Computed values

According to RPBE on r2SCAN geometries, Hf on Ti's site at the I2 stacking fault on (0001) in Ti (P63/mmc) (remark: not checked against measurements) has a segregation energy (on the site nearest the fault plane, negative if bound) of -0.031 eV. According to HSE06 on r2SCAN geometries, gallium on a carbon site at a coherent twin boundary (CTB) on (111) in C (No. 227) (net charge 0, dopant plus its carrier, as at high doping levels) (remark: not checked against measurements; the cell has little or no gap) has a segregation energy (on the site nearest the fault plane, negative if bound) of -0.361 eV. According to PBEsol on r2SCAN geometries, Ti on Ga's site at the coherent twin boundary on (111) in GaSb (F-43m) (a rotation twin, charge +1) (remark: not checked against measurements) has a segregation energy (on the site nearest the fault plane, negative if bound, from the side of the polar fault on which the guest's energy is lower) of -0.094 eV. At the RPBE on r2SCAN geometries level, Te replacing Ir at the peak of the γ-surface path for a 1/6[11-2] displacement on (111) in Ir (No. 225) (remark: not checked against measurements) shows a segregation energy (on the site nearest the fault plane, negative if bound) of -0.499 eV. At the PBEsol on r2SCAN geometries level, Cu-site Sb at the (111) ESF in Cu (No. 225) (remark: not checked against measurements) shows a segregation energy (on the site nearest the fault plane, negative if bound) of -0.145 eV. According to r2SCAN (VASP), Ga-site Zr at the (111) ESF in GaAs (No. 216) (defect charge of +1) (remark: not checked against measurements; uncertain by about 0.005 eV from the potential step across the fault) has a segregation energy (on the site nearest the fault plane, negative if bound, from the side of the polar fault on which the guest's energy is lower) of -0.100 eV. At the DFT (r2SCAN) level, Cr on Ru's site at the coherent twin boundary on (111) in Ru (Fm-3m) (remark: not checked against measurements; the reference site may not be converged) shows a segregation energy (on the site nearest the fault plane, negative if bound) of -0.038 eV and a segregation energy (on the lowest site near the fault, negative if bound) of -0.044 eV. According to HSE06 on r2SCAN geometries, gallium replacing zinc at the intrinsic stacking fault on the (111) plane in ZnTe (No. 216) (defect charge of +1) (remark: not checked against measurements) has a segregation energy (on the site nearest the fault plane, negative if bound, from the side of the polar fault on which the guest's energy is lower) of 0.007 eV and a segregation energy (on the lowest site near the fault, negative if bound, from the side of the polar fault on which the guest's energy is lower) of 0.005 eV. According to PBEsol on r2SCAN geometries, interstitial Na at the (110) antiphase boundary in InP (No. 216) (after a lateral shift from the ideal structure, charge state +1) (remark: not checked against measurements; the reference site may not be converged) has a segregation energy (on the lowest site in the fault, negative if bound) of 0.128 eV and a segregation energy (on the lowest site near the fault, negative if bound) of 0.073 eV. According to RPBE on r2SCAN geometries, Ge_Al at the (112) APB in RuAl (No. 221) (1/2[11-1] shift, after a sideways translation away from the ideal geometry) (remark: not checked against measurements) has a segregation energy (on the site nearest the fault plane, negative if bound) of 0.067 eV. According to PBEsol on rescaled r2SCAN geometries (VASP), arsenic replacing gold at the intrinsic stacking fault on the (111) plane in Au (No. 225) (remark: not checked against measurements) has a segregation energy (on the site nearest the fault plane, negative if bound) of -0.089 eV. According to DFT (r2SCAN), Pd on Nb's site at the top of the slip by 1/2[1-11] on (110) in Nb (Im-3m) (remark: not checked against measurements) has a segregation energy (on the site nearest the fault plane, negative if bound) of 0.187 eV, a segregation energy (on the lowest site near the fault, negative if bound) of 0.057 eV and a change in the fault energy per 1% of sites (estimated for a dilute random solution) of 16.9 mJ/m².